Computed values

GGA-PBEsol run on cubic antiperovskite lithium oxychloride, (111) biaxial strain, ε = +1.5% finished: static dielectric constant ε0 = 17